- triclinic Zn7Be5Si6O24 [#1]: G0W0 with the Bethe-Salpeter equation (from r²SCAN) calculated optical energy gap from BSE on top of G0W0 6.22 eV, G0W0-BSE energy of the first direct exciton 6.23 eV
- rhombohedral MgSc3GeN5 [#160]: r2SCAN volume 11.5 Å³/atom
- GdInO2 [R-3m]: r2SCAN E_form -2.39 eV per atom
- monoclinic NaLiTi3(CN2)3N2 [#8], double counting: fixed, bands: r2scan, kelvin: 600: r²SCAN+DMFT at 600 K with a fixed double counting, paramagnetic PM-state E_gap (DMFT) 0.0 eV, largest long-lived local moment of the paramagnet along a single axis from dynamical mean-field theory 0.64 Bohr magnetons, maximum root-mean-square z component of the instantaneous local moment in DMFT 1.43 Bohr magnetons
- NiInGaO4 [C2/c]: r²SCAN+U highest magnetic moment on any atom 1.71 Bohr magnetons, μ0M 0.00 T, energy of the lowest non-ferromagnetic order relative to the ferromagnetic state -31.4 meV per magnetic atom
- tetragonal Y2Mo2O7 [#88], u: 3.1, j: 0.32, bands: r2scan, kelvin: 600: r²SCAN+DMFT on the frontier bands at 600 K with U = 3.1 eV and J = 0.32 eV, paramagnetic paramagnetic-state persistent on-site moment (one Cartesian component) from dynamical mean-field theory on the frontier bands 2 Bohr magnetons
- orthorhombic PtGe3 [#63]: r2SCAN E_form 0.10 eV per atom
- Y2Hf2O7 pyrochlore: HSE06 calculated Eg (direct) 4.80 eV
- V3O7 [C2/c]: r2SCAN calculated density 3.79 g/cc, energy relative to the most stable decomposition products 41 meV atom⁻¹, E_coh 5.88 eV per atom
- Ni2InGaO5 [P-1]: r²SCAN+U calculated Eg (direct) 2.25 eV
- monoclinic CaAs2 [#12]: r2SCAN volume 25.2 Å³/atom
- cubic Fe12ThO20 [#196]: r²SCAN+U shear modulus μ 27 GPa, elastic modulus (E) 71 GPa
- CsRb3CaCr3Br6Cl6 [R-3]: r²SCAN+rVV10 bulk elastic modulus 33 GPa
- monoclinic Fe3VS4 [#9]: r²SCAN+rVV10 magnetization M 0.00 μB per atom
- trigonal Mg2SnPBr3 [#164]: r²SCAN+rVV10 E_form -1.19 eV per atom
- orthorhombic ScOsO4 [#18]: r2SCAN maximal altermagnetic spin-splitting energy 0.26 eV, average AM spin splitting 0.051 eV, altermagnetic (AM) stabilisation energy ΔE = min(E_non-AM) − min(EAM) 0.7 meV per magnetic atom
- monoclinic YCo(BO3)2 [#13]: r²SCAN+U magnetization M 0.00 μB per atom
- WMoS8 [P1]: r²SCAN+D4 calculated Eg (direct) 1.84 eV
- rhombohedral Li4Mn2(CO3)3(O2)3 [#161]: r²SCAN+U calculated density 2.56 g/cc, energy relative to the most stable decomposition products 149 meV atom⁻¹
- MgCN2 [R-3m]: HSE06 calculated Eg (direct) 5.94 eV
- Mg2WFe [P4/nmm]: r2SCAN volume 18.2 Å³/atom
- trigonal KCaGd4YO5Cl6 [#143]: HSE06 calculated Eg (direct) 1.63 eV
- orthorhombic ScAsTe [#62]: r²SCAN+rVV10 volume 22.2 Å³/atom
- tetragonal Ti5W3In2 [#123]: r2SCAN volume 17.4 Å³/atom
- monoclinic SrMo5O8 [#14]: r2SCAN bulk elastic modulus 185 GPa
- (1-10)-oriented triclinic BiMn3O6 surface [#2]: r2SCAN γ_surf 0.65 J m-2
- alpha-As2Te3 [C2/m]: rev-vdW-DF2 magnetization M 0.00 μB per atom
- trigonal ordered In0.5Ga2.5N2 [#156]: PET-MAD, harmonic, on a structure that the potential relaxed and DFT didn't MLIP-predicted lowest ω_opt(Γ) (< 0 if imaginary) -17 cm^-1, MLIP highest zone-center phonon frequency without the non-analytical correction 711 cm^-1, minimum phonon frequency over cell-doubling q-points with a machine-learned interatomic potential (negative values denote imaginary frequencies) -64 cm^-1, imaginary soft-mode frequency from an ML potential (most negative value, 0 if none) -66 cm^-1, upper limit of the phonon spectrum predicted by an ML potential 719 cm^-1
- monoclinic Cu2WS7 [#8]: r²SCAN+D4 magnetization M 0.00 μB per atom
- trigonal CoF2 [#162]: r²SCAN+U+rVV10 magnetization M 0.33 μB per atom
- (01-18)-oriented rhombohedral Co3Ni4Cu surface [#166]: r2SCAN vacuum work function 4.95 eV
- monoclinic Cs5Au5HgBi4 [#10]: r2SCAN E_form -0.41 eV per atom